{"formula": "Zn₃F₇", "sg": "Cmmm", "xc": "r2SCAN+rVV10", "atomic volume [A^3/atom]": 12.6}